r2SCAN ΔSCF predicts that the Ge(Si)–Te(Si) center in diamond cubic Si (Fd-3m, #227) (charge +2, atom: Si with 3 Si at 2.34 to 2.35 Å and 1 Te at 2.62 Å, 2.6 Å from the defect) (remark: such values missed their lab check; one k-point can split like atoms by about 0.3 eV; the frozen core may make Si's shifts 10 to 20% too large) has a binding-energy shift of the Si 2p photoemission peak from its position in the defect-free material of 1.26 eV, an initial-state Si 2p binding-energy shift with respect to the pristine crystal of 1.31 eV and a final-state contribution to the Si 2p core-level shift relative to the perfect crystal of -0.05 eV.
r2SCAN ΔSCF on HSE06 geometries predicts that a Si atom (bonded to 4 Si at 2.36 Å; 8.0 Å into the Si from the interface) in a stack of SiO₂-on-silicon system with (111) substrate orientation (remark: atoms' shifts narrowly missed their lab check; one small model of the interface; the frozen core made Si's shifts 12% too large in test molecules) has a Si 2p XPS peak shift towards higher binding energy from the average position inside the elemental silicon of 0.00 eV.
HSE06 ΔSCF gives a Si atom (bonded to 4 C at 1.87 to 1.93 Å; 1.0 Å into the 4H-SiC from the interface) in a stack of SiO2 on 4H-SiC(1-100) (remark: atoms' shifts narrowly missed their lab check; one small model of the interface; the frozen core made Si's shifts 12% too large in test molecules) a core-level shift (CLS) of Si 2p from its mean binding energy at interior sites of the 4H-SiC of 0.05 eV.